Simulation summary

- FrCsTe (Pnma): r²SCAN+rVV10 density 5.44 g/cm³, energy above competing phases -10 meV/atom